Calculated properties

At the HSE06 level, a B-on-O substitution in C-type lanthana shows a nearest-neighbor B-La distance (charge state -2) of 2.43 angstrom, a Δr(B) from the lattice site, q = -2 of 0.44 angstrom, a nearest-neighbor B-La distance (charge state -3) of 2.44 angstrom and a Δr(B) from the lattice site, q = -3 of 0.40 angstrom.